First-principles data

Task: estimate the r²SCAN result for Pd₂HfO₅ (#2).
Answer: density 8.48 g/cm³, energy above competing phases 87 meV/atom and cohesive energy 5.25 eV/atom

Q: What does r2SCAN+U give for TaMoO₅ (#15)?
A: The density is 6.98 g/cm³ and the energy above competing phases is 58 meV/atom.

Task: estimate the r2SCAN+rVV10 result for HgGaTe₂Cl (#8).
Answer: density 5.73 g/cm³, energy above competing phases 48 meV/atom and cohesive energy 2.56 eV/atom

Q: What does r2SCAN+rVV10 give for BiScTe₃ (#129)?
A: The density is 7.09 g/cm³, the energy above competing phases is 262 meV/atom, the cohesive energy is 3.45 eV/atom and the states at Fermi level is 0.36 per eV per atom.

Q: What does r²SCAN give for YNiRuIr (#8)?
A: The density is 11.26 g/cm³, the cohesive energy is 6.00 eV/atom and the states at Fermi level is 0.831 per eV per atom.

Q: What does SCAN give for Mn₃AlB (#221)?
A: The density is 5.18 g/cm³ and the states at Fermi level is 0.44 per eV per atom.

Q: What does r2SCAN+rVV10 give for Hg₂Se (#164)?
A: The density is 11.09 g/cm³, the energy above competing phases is 77 meV/atom, the cohesive energy is 1.47 eV/atom and the states at Fermi level is 0.30 per eV per atom.

Q: What does r²SCAN give for Ti3SnN (Pm-3m)?
A: The density is 6.17 g/cm³, the energy above competing phases is 96 meV/atom, the cohesive energy is 5.40 eV/atom and the states at Fermi level is 0.74 per eV per atom.

Task: estimate the r²SCAN result for MnPd₂Zn (#51).
Answer: density 9.48 g/cm³, energy above competing phases 111 meV/atom, cohesive energy 3.68 eV/atom and states at Fermi level 0.28 per eV per atom

Task: estimate the r2SCAN+rVV10 result for AgGeSiTe₄ (#12).
Answer: density 5.56 g/cm³, energy above competing phases 9 meV/atom, cohesive energy 3.22 eV/atom and states at Fermi level 0.07 per eV per atom

Task: estimate the r²SCAN result for FeGa₂Sn (#6).
Answer: density 6.37 g/cm³, energy above competing phases 85 meV/atom, cohesive energy 3.40 eV/atom and states at Fermi level 0.27 per eV per atom

Task: estimate the r²SCAN result for TaMoFe4Al2 (P4/mmm).
Answer: density 8.81 g/cm³, energy above competing phases 63 meV/atom, cohesive energy 5.12 eV/atom and states at Fermi level 0.51 per eV per atom

Q: What does r2SCAN+rVV10 give for MoSi2O7 (P21)?
A: The density is 3.36 g/cm³, the energy above competing phases is 34 meV/atom and the cohesive energy is 6.19 eV/atom.

Task: estimate the r²SCAN result for YSc₂Ge (#140).
Answer: density 4.46 g/cm³, energy above competing phases 265 meV/atom, cohesive energy 4.39 eV/atom and states at Fermi level 0.98 per eV per atom

Q: What does r2SCAN+U give for SrCa₃Cr₄O₈ (#123)?
A: The density is 4.52 g/cm³ and the energy above competing phases is 84 meV/atom.

Q: What does r²SCAN give for HfN (P63/mmc) (no spin)?
A: The density is 13.75 g/cm³, the cohesive energy is 7.49 eV/atom and the states at Fermi level is 0.099 per eV per atom.
As measured, HfN (Fm-3m) has a density of 14 g/cm³ (theoretical density). As measured, HfN (cubic, Fm-3m) has a cohesive energy of 7.57 eV per atom (atomization energy from thermochemical data at 298 K).

Q: What does r²SCAN give for Mn₃CrTe₆ (#163)?
A: The density is 6.19 g/cm³, the energy above competing phases is 27 meV/atom, the cohesive energy is 3.14 eV/atom and the states at Fermi level is 0.38 per eV per atom.

Task: estimate the r2SCAN+rVV10 result for GaSi₂Sb (#113).
Answer: density 4.30 g/cm³, energy above competing phases 76 meV/atom, cohesive energy 3.89 eV/atom and states at Fermi level 0.02 per eV per atom

Q: What does r2SCAN+rVV10 give for Ag₂Bi₂O₃ (#3)?
A: The density is 9.19 g/cm³, the energy above competing phases is 68 meV/atom, the cohesive energy is 3.75 eV/atom and the states at Fermi level is 0.09 per eV per atom.

Q: What does r²SCAN give for ZnAl2B2ON4 (P21)?
A: The density is 3.63 g/cm³ and the cohesive energy is 5.79 eV/atom.

Task: estimate the r2SCAN+rVV10 result for Mn₃VTe₄ (#194).
Answer: density 6.34 g/cm³, energy above competing phases 16 meV/atom and cohesive energy 3.72 eV/atom

Task: estimate the r²SCAN result for YCoGe (P-62m).
Answer: density 6.67 g/cm³, energy above competing phases 57 meV/atom, cohesive energy 4.84 eV/atom and states at Fermi level 0.24 per eV per atom

Task: estimate the r2SCAN+U result for SrMn₃O₄ (#47).
Answer: density 5.24 g/cm³ and energy above competing phases 41 meV/atom

Task: estimate the r²SCAN result for MgSn₂As₂ (#166).
Answer: density 5.67 g/cm³, energy above competing phases 71 meV/atom, cohesive energy 3.05 eV/atom and states at Fermi level 0.23 per eV per atom

Q: What does r²SCAN give for Ir₂Zn₃Sn₅ (#147)?
A: The density is 9.19 g/cm³, the energy above competing phases is 40 meV/atom, the cohesive energy is 3.67 eV/atom and the states at Fermi level is 0.31 per eV per atom.

Task: estimate the r2SCAN+rVV10 result for Cu₆AsP₂ (#164).
Answer: density 6.90 g/cm³, cohesive energy 3.96 eV/atom and states at Fermi level 0.386 per eV per atom

Q: What does r²SCAN give for Zr₃Cu₅ (#2)?
A: The density is 7.73 g/cm³, the energy above competing phases is 80 meV/atom, the cohesive energy is 4.67 eV/atom and the states at Fermi level is 0.66 per eV per atom.

Task: estimate the r2SCAN+rVV10 result for TiF₄ (#113).
Answer: density 3.37 g/cm³ and cohesive energy 5.35 eV/atom
In the lab, TiF4 (Pnma) shows a density of 2.8 g/cm³ (298 K) and a cohesive energy of 5.06 eV per atom (heats of formation).

Task: estimate the r²SCAN result for LuYRh₈B₈ (#115).
Answer: density 9.39 g/cm³, energy above competing phases 24 meV/atom, cohesive energy 6.27 eV/atom and states at Fermi level 0.45 per eV per atom

Q: What does r²SCAN give for Mn11Si9N20 (I-4)?
A: The density is 4.45 g/cm³, the energy above competing phases is 24 meV/atom, the cohesive energy is 5.31 eV/atom and the states at Fermi level is 0.03 per eV per atom.

Q: What does r²SCAN give for K₂Zn₃Po₄ (#132) (spin polarization neglected)?
A: The density is 6.08 g/cm³ and the cohesive energy is 2.24 eV/atom.

Q: What does r²SCAN give for Zn₃Al₂SiO₈ (#12)?
A: The density is 5.02 g/cm³, the energy above competing phases is 74 meV/atom and the cohesive energy is 5.27 eV/atom.